Computed values

| Formula | Space group | Case | Method | Ordering energy by a learned potential [meV per atom] |
|---|---|---|---|---|
| CoRh2Zn | Fm-3m | pair: Co Zn | a learned potential, in random cells that it relaxed and DFT didn't | 5 |